Calculated properties

When Zr₂N₂Se (No. 194) (at a pressure of 4 GPa) is calculated with HSE (remark: without LO-TO splitting), the highest zone-center phonon is 675 cm-1.

We ran GGA-PBEsol on ordered CuIn₀.₅Ga₀.₅S₂ (No. 82) (ε_[110] = +0.75%, uniaxial) (remark: without LO-TO splitting) and found that its highest zone-center phonon is 338 cm-1.

We ran PET-OMat-S (machine-learned potential) on Ni₂IrLa₂ (No. 71) (remark: without LO-TO splitting) and found that its highest zone-center phonon is 215 cm-1.

We ran GGA-PBEsol on BaCuGa2 (R-3m) (remark: without LO-TO splitting) and found that its highest zone-center phonon is 198 cm-1.

We ran r²SCAN on ordered Cd₀.₂₅Zn₀.₇₅Se₀.₂₅Te₀.₇₅ (No. 160) (at a pressure of 4 GPa) (remark: without LO-TO splitting) and found that its highest zone-center phonon is 238 cm-1.

When GaYLaSi (No. 216) is calculated with HSE12 (remark: without LO-TO splitting), the highest zone-center phonon is 206 cm-1.

We ran HSE on Na₂GeMoN₄ (No. 82) (remark: without LO-TO splitting) and found that its highest zone-center phonon is 1009 cm-1.

When Zn3Al (C2/m) (-2% biaxial strain in the (010) plane) is calculated with r²SCAN (remark: without LO-TO splitting), the highest zone-center phonon is 312 cm-1.

We ran r²SCAN on ordered KInSi₀.₅Ge₁.₅O₆ (No. 1) (remark: without LO-TO splitting) and found that its highest zone-center phonon is 982 cm-1.

When Al₂MgSe₄ (No. 82) is calculated with r2SCAN+D3(BJ) (remark: without LO-TO splitting), the highest zone-center phonon is 382 cm-1.

When In₅CuY (No. 123) is calculated with r²SCAN (remark: without LO-TO splitting), the highest zone-center phonon is 169 cm-1.

When AuCuSc₂C (No. 123) (at a pressure of 4 GPa) is calculated with GGA-PBEsol (remark: without LO-TO splitting), the highest zone-center phonon is 758 cm-1.